Computed values

Within r2SCAN, rhombohedral sodium niobium sulfide NaNbS3 (R3c, No. 161) is found to have a lowest optical phonon frequency at Γ (imaginary shown as negative) of 67.28 cm⁻¹.
orthorhombic In4As3Sb (Pmm2, No. 25) was studied in PBEsol, where its volume per atom equals 29.8 Å^3/atom.
MgPdO2 (R-3m) was studied in PBEsol, where its volume per atom equals 10.3 Å^3/atom.
tetragonal GeSi4C5 (I-4, No. 82) was studied in PBEsol (remark: without LO-TO splitting), where its highest phonon wavenumber at q = 0 (without LO–TO splitting) equals 843 cm⁻¹.
tetragonal Ti2W2CN (I-4m2, No. 119) was studied in PET-OMat-S (machine-learned potential) (remark: without LO-TO splitting), where its highest phonon wavenumber at q = 0 (without LO–TO splitting) equals 771 cm⁻¹.
Within PBEsol, W2MoSi6 (C2/m) is found to have a lowest optical phonon frequency at Γ (imaginary shown as negative) of 129.4 cm⁻¹.
Cd2Zn2SeSTe2 (P3m1) was studied in Stillinger-Weber (force field) (remark: without LO-TO splitting), where its highest phonon wavenumber at q = 0 (without LO–TO splitting) equals 410 cm⁻¹.
Within MACE-MPA-0 (machine-learned potential), SiO2 (Pna21) (+0.8% uniaxial strain along [001]) is found to have a lowest optical phonon frequency at Γ (imaginary shown as negative) of 90.56 cm⁻¹.
Within PBE, an ultrathin sheet of cadmium chloride CdCl2 is found to have an EA of 4.18 eV.
Within PBE, orthorhombic manganese platinum boride Mn3Pt9B5 (Amm2, No. 38) is found to have a ΔEf of -0.26 eV per atom.
Within SevenNet-0 (machine-learned potential), tetragonal strontium hafnium titanium oxide Sr2HfTiO6 (I4/m, No. 87) is found to have a lowest optical phonon frequency at Γ (imaginary shown as negative) of -52.20 cm⁻¹.
FeCoNi2 (Pmm2) was studied in MEAM (force field), where its compression modulus equals 198 GPa.
monoclinic scandium indium aluminum nitride Sc3InAl2N6 (Cm, No. 8) (biaxially strained by +0.75% in the (001) plane) was studied in HSEsol, where its calculated band gap Eg equals 2.27 eV.
monoclinic magnesium cadmium calcium selenide Mg2CdCaSe4 (Cm, No. 8) was studied in PW91 (remark: doubtful), where its hole effective mass (harmonic mean over directions) equals 1.537 m_0.
orthorhombic hafnium zirconium titanium oxide HfZrTi2O8 (C222, No. 21) was studied in PBEsol, where its volume per atom equals 12.7 Å^3/atom.
trigonal copper aluminum gallium oxide Cu2AlGaO4 (P-3m1, No. 164) was studied in BLYP, where its calculated minimum vertical band gap equals 1.887 eV.
A sheet of Li4OI2 (+2.25% biaxial strain in its plane) was studied in PBEsol, where its EA equals 1.66 eV.
Within r2SCAN, monoclinic Ge2SiC (Cm, No. 8) is found to have a volume per atom of 17.5 Å^3/atom.
rhombohedral bismuth ruthenium scandium oxide Bi2RuScO6 (R3, No. 146) was studied in PBEsol, where its volume per atom equals 12.7 Å^3/atom.
Within LDA, trigonal Ga4Al2N3As3 (P3m1, No. 156) (biaxially strained by -1% in the (0001) plane) is found to have a volume per atom of 15.8 Å^3/atom.
In3Ga2P5 (I-4m2) (-1.2% uniaxial strain along [100]) was studied in LDA, where its volume per atom equals 22.8 Å^3/atom.
Within PBEsol, monoclinic SnC2O6 (C2, No. 5) (sheared by +0.75% between the [001] and [010] axes) is found to have a hole effective mass (harmonic mean over directions) of 2.086 m_0, an E_strain of 0.026 meV/atom and a shear stress of 0.110 GPa.
When TiAu2 (I4/mmm) is measured, a = 3.43 Å. Within PBEsol, tetragonal Ti-Au compound TiAu2 (I4/mmm, No. 139) is found to have a lattice parameter along the a axis of 3.413 Å, a lattice parameter c of 8.457 Å, a mass density of 14.89 g cm⁻³, an avg. NN distance rNN of 2.788 Å, a minimum first-shell distance around Ti of 2.788 Å and a maximum first-shell Ti–neighbour separation r_max of 2.833 Å.
Within PBE, Ag2AlInTe4 (I-4) (+1.6% biaxial strain in the (001) plane) is found to have a calculated minimum vertical band gap of 0.492 eV.